Relaxed structures from a DFT study of CH3CHI adsorbed on Rh(111) precovered with 6.0 Cl per nm²

They can include metastable forms and reference structures, such as a clean host or a free molecule. Learned potentials proposed many of the starting structures, and made any amorphous part.

A slab (C2Cl6H4IRh64), relaxed in rev-vdW-DF2 with the first 32 atoms held:
77
Lattice="10.7803 0 0 -5.3901 9.336 0 0 0 25" pbc="T T F"
Rh 0 1.556 6
Rh 2.695 1.556 6
Rh 5.39 1.556 6
Rh 8.085 1.556 6
Rh -1.347 3.89 6
Rh 1.347 3.89 6
Rh 4.043 3.89 6
Rh 6.738 3.89 6
Rh -2.695 6.224 6
Rh 0 6.224 6
Rh 2.695 6.224 6
Rh 5.39 6.224 6
Rh -4.043 8.558 6
Rh -1.348 8.558 6
Rh 1.348 8.558 6
Rh 4.043 8.558 6
Rh 1.347 0.778 8.2
Rh 4.043 0.778 8.2
Rh 6.738 0.778 8.2
Rh 9.433 0.778 8.2
Rh 0 3.112 8.2
Rh 2.695 3.112 8.2
Rh 5.39 3.112 8.2
Rh 8.085 3.112 8.2
Rh -1.347 5.446 8.2
Rh 1.347 5.446 8.2
Rh 4.043 5.446 8.2
Rh 6.738 5.446 8.2
Rh -2.695 7.78 8.2
Rh 0 7.78 8.2
Rh 2.695 7.78 8.2
Rh 5.39 7.78 8.2
Rh 8.084 0.006 10.367
Rh -1.345 2.335 10.37
Rh 1.345 2.337 10.355
Rh 4.041 2.339 10.356
Rh 6.722 2.337 10.375
Rh -2.7 4.684 10.374
Rh -0.009 4.664 10.4
Rh 2.696 4.692 10.374
Rh 5.4 4.665 10.415
Rh -4.045 7.012 10.396
Rh -1.351 7.01 10.411
Rh 1.339 6.999 10.367
Rh 4.056 6.993 10.372
Rh -2.694 9.335 10.39
Rh 0.005 9.327 10.368
Rh 5.378 9.321 10.37
Rh -0.014 1.542 12.54
Rh 8.078 1.541 12.517
Rh 2.696 1.557 12.495
Rh -1.328 3.886 12.544
Rh 1.323 3.904 12.533
Rh 4.058 3.914 12.541
Rh 2.713 6.218 12.537
Rh 1.336 8.559 12.511
Rh 4.046 8.557 12.517
Rh 5.391 1.539 12.552
Rh 6.708 3.884 12.551
Rh -2.71 6.244 12.577
Rh -0.003 6.199 12.577
Rh -4.068 8.568 12.563
Rh -1.331 8.56 12.564
Rh 5.414 6.199 12.72
Cl 8.063 2.986 14.414
Cl 2.688 3.151 14.384
Cl 2.678 7.851 14.403
Cl 4.779 0.369 14.561
Cl 0.602 0.454 14.559
Cl 0.126 5.711 14.839
C 5.522 6.343 14.769
I -3.058 6.496 15.14
H 5.198 7.349 15.061
H 5.329 4.269 15.444
H 3.864 5.273 15.585
C 4.961 5.277 15.679
H 5.198 5.499 16.734

A slab (C2Cl6H4IRh64), relaxed in rev-vdW-DF2 with the first 32 atoms held:
77
Lattice="10.7803 0 0 -5.3901 9.336 0 0 0 25" pbc="T T F"
Rh 0 1.556 6
Rh 2.695 1.556 6
Rh 5.39 1.556 6
Rh 8.085 1.556 6
Rh -1.347 3.89 6
Rh 1.347 3.89 6
Rh 4.043 3.89 6
Rh 6.738 3.89 6
Rh -2.695 6.224 6
Rh 0 6.224 6
Rh 2.695 6.224 6
Rh 5.39 6.224 6
Rh -4.043 8.558 6
Rh -1.348 8.558 6
Rh 1.348 8.558 6
Rh 4.043 8.558 6
Rh 1.347 0.778 8.2
Rh 4.043 0.778 8.2
Rh 6.738 0.778 8.2
Rh 9.433 0.778 8.2
Rh 0 3.112 8.2
Rh 2.695 3.112 8.2
Rh 5.39 3.112 8.2
Rh 8.085 3.112 8.2
Rh -1.347 5.446 8.2
Rh 1.347 5.446 8.2
Rh 4.043 5.446 8.2
Rh 6.738 5.446 8.2
Rh -2.695 7.78 8.2
Rh 0 7.78 8.2
Rh 2.695 7.78 8.2
Rh 5.39 7.78 8.2
Rh 8.079 0.004 10.416
Rh 10.773 0.009 10.379
Rh 1.356 2.332 10.372
Rh 4.037 2.34 10.374
Rh 6.718 2.318 10.372
Rh 9.426 2.327 10.356
Rh -2.692 4.676 10.368
Rh -0.007 4.659 10.38
Rh 2.68 4.666 10.386
Rh 5.393 4.672 10.364
Rh -1.342 7.006 10.367
Rh 1.35 7.009 10.368
Rh 4.023 7.008 10.384
Rh 6.718 7.003 10.381
Rh -2.705 9.329 10.387
Rh -0.01 9.324 10.399
Rh 8.065 1.545 12.54
Rh 0.02 1.572 12.54
Rh 2.72 1.569 12.545
Rh -1.349 3.911 12.512
Rh 4.058 3.909 12.539
Rh 6.733 3.905 12.509
Rh -2.683 6.221 12.539
Rh 0.007 6.225 12.541
Rh 5.385 6.195 12.542
Rh 2.672 6.258 12.55
Rh -1.364 8.517 12.539
Rh -4.084 8.575 12.541
Rh 5.376 1.557 12.557
Rh 1.351 3.864 12.559
Rh 4.033 8.589 12.565
Rh 1.354 8.593 12.695
Cl 8.071 3.137 14.407
Cl 4.08 1.475 14.557
Cl 0.701 2.715 14.574
Cl 4.871 4.966 14.558
Cl -2.198 7.306 14.576
Cl 5.341 8.525 14.552
C 1.127 8.511 14.7
I 1.396 6.218 14.874
H 0.066 8.528 14.978
H 3.056 9.148 15.524
H 7.087 0.946 15.687
C 1.98 9.215 15.716
H 1.767 8.852 16.736

A slab (C2Cl6H4IRh64), relaxed in rev-vdW-DF2 with the first 32 atoms held:
77
Lattice="10.7803 0 0 -5.3901 9.336 0 0 0 25" pbc="T T F"
Rh 0 1.556 6
Rh 2.695 1.556 6
Rh 5.39 1.556 6
Rh 8.085 1.556 6
Rh -1.347 3.89 6
Rh 1.347 3.89 6
Rh 4.043 3.89 6
Rh 6.738 3.89 6
Rh -2.695 6.224 6
Rh 0 6.224 6
Rh 2.695 6.224 6
Rh 5.39 6.224 6
Rh -4.043 8.558 6
Rh -1.348 8.558 6
Rh 1.348 8.558 6
Rh 4.043 8.558 6
Rh 1.347 0.778 8.2
Rh 4.043 0.778 8.2
Rh 6.738 0.778 8.2
Rh 9.433 0.778 8.2
Rh 0 3.112 8.2
Rh 2.695 3.112 8.2
Rh 5.39 3.112 8.2
Rh 8.085 3.112 8.2
Rh -1.347 5.446 8.2
Rh 1.347 5.446 8.2
Rh 4.043 5.446 8.2
Rh 6.738 5.446 8.2
Rh -2.695 7.78 8.2
Rh 0 7.78 8.2
Rh 2.695 7.78 8.2
Rh 5.39 7.78 8.2
Rh 8.085 0.007 10.363
Rh -1.346 2.332 10.371
Rh 1.348 2.339 10.352
Rh 4.043 2.338 10.355
Rh 6.726 2.339 10.38
Rh -2.704 4.688 10.373
Rh -0.01 4.661 10.396
Rh 2.699 4.684 10.353
Rh 5.397 4.668 10.418
Rh -1.347 7.011 10.41
Rh 1.342 7.007 10.363
Rh 4.041 6.983 10.413
Rh 6.728 7.011 10.397
Rh -2.697 9.332 10.384
Rh 0.003 9.329 10.367
Rh 5.381 9.318 10.366
Rh -0.005 1.547 12.538
Rh 2.705 1.553 12.489
Rh 8.085 1.55 12.515
Rh -1.332 3.895 12.543
Rh 1.318 3.879 12.518
Rh 4.061 3.915 12.54
Rh -0.017 6.225 12.548
Rh 1.372 8.571 12.534
Rh 4.032 8.552 12.534
Rh 5.393 1.541 12.551
Rh 6.707 3.898 12.551
Rh -2.709 6.247 12.58
Rh 2.682 6.223 12.559
Rh -4.076 8.565 12.557
Rh -1.323 8.562 12.558
Rh 5.397 6.208 12.747
Cl 2.755 3.115 14.384
Cl 8.104 3.127 14.412
Cl 2.788 8.87 14.537
Cl 4.744 0.381 14.56
Cl 0.726 0.509 14.552
Cl 1.17 6.002 14.56
C 5.496 6.378 14.761
I -2.999 6.603 15.137
H 5.2 7.389 15.072
H 5.374 4.309 15.457
H 3.901 5.292 15.632
C 5.002 5.312 15.701
H 5.263 5.549 16.746

A slab (C2Cl6H4IRh64), relaxed in rev-vdW-DF2 with the first 32 atoms held:
77
Lattice="10.7803 0 0 -5.3901 9.336 0 0 0 25" pbc="T T F"
Rh 0 1.556 6
Rh 2.695 1.556 6
Rh 5.39 1.556 6
Rh 8.085 1.556 6
Rh -1.347 3.89 6
Rh 1.347 3.89 6
Rh 4.043 3.89 6
Rh 6.738 3.89 6
Rh -2.695 6.224 6
Rh 0 6.224 6
Rh 2.695 6.224 6
Rh 5.39 6.224 6
Rh -4.043 8.558 6
Rh -1.348 8.558 6
Rh 1.348 8.558 6
Rh 4.043 8.558 6
Rh 1.347 0.778 8.2
Rh 4.043 0.778 8.2
Rh 6.738 0.778 8.2
Rh 9.433 0.778 8.2
Rh 0 3.112 8.2
Rh 2.695 3.112 8.2
Rh 5.39 3.112 8.2
Rh 8.085 3.112 8.2
Rh -1.347 5.446 8.2
Rh 1.347 5.446 8.2
Rh 4.043 5.446 8.2
Rh 6.738 5.446 8.2
Rh -2.695 7.78 8.2
Rh 0 7.78 8.2
Rh 2.695 7.78 8.2
Rh 5.39 7.78 8.2
Rh -0.001 0.003 10.387
Rh 5.387 0.012 10.369
Rh 1.342 2.339 10.363
Rh 4.031 2.334 10.379
Rh 6.743 2.333 10.373
Rh 9.428 2.334 10.357
Rh -0.005 4.688 10.38
Rh 2.696 4.654 10.396
Rh 5.387 4.677 10.364
Rh 8.078 4.66 10.413
Rh -4.048 7.011 10.401
Rh -1.353 7 10.364
Rh 1.352 6.998 10.362
Rh 4.033 7.011 10.394
Rh -2.689 9.326 10.368
Rh 2.681 9.329 10.371
Rh 5.388 1.546 12.528
Rh -0.006 1.55 12.496
Rh 4.023 3.893 12.545
Rh 6.751 3.891 12.544
Rh -0.014 6.223 12.53
Rh 5.37 6.261 12.543
Rh -1.359 8.559 12.516
Rh 1.351 8.563 12.511
Rh 2.699 1.533 12.552
Rh 8.073 1.532 12.558
Rh -1.377 3.896 12.551
Rh 1.37 3.905 12.555
Rh -2.718 6.201 12.615
Rh 2.711 6.201 12.562
Rh -4.03 8.554 12.563
Rh 4.023 8.553 12.567
Cl 5.401 3.046 14.424
Cl -0.078 3.083 14.408
H 5.289 6.476 14.362
Cl 0.019 7.848 14.41
Cl 8.671 0.301 14.563
Cl 2.099 0.358 14.571
Cl 2.462 5.447 14.748
I -2.503 5.719 15.28
H 5.877 7.773 15.428
C 5.49 6.758 15.578
H 4.477 6.733 15.998
C 6.381 5.806 16.099
H 6.08 4.886 16.6
